Computed values

LaRh2GaSi (space group P4/nmm); DFT (r2SCAN); colour CIELAB (L*) 75; colour CIELAB (a*) 2; colour CIELAB (b*) -2; colour CIELAB (C*) 3
LiEu2H4 (space group I4/mmm); DFT (r2SCAN); colour CIELAB (L*) 60; colour CIELAB (a*) 0.00; colour CIELAB (b*) 7; colour CIELAB (C*) 7
TaRh3Zn2 (space group P4/mmm); DFT (r2SCAN); colour CIELAB (L*) 74; colour CIELAB (a*) 1; colour CIELAB (b*) 0.00; colour CIELAB (C*) 1
SrLa4Ag5 (space group P4/mmm); DFT (r2SCAN); colour CIELAB (L*) 77; colour CIELAB (a*) -5; colour CIELAB (b*) 9; colour CIELAB (C*) 10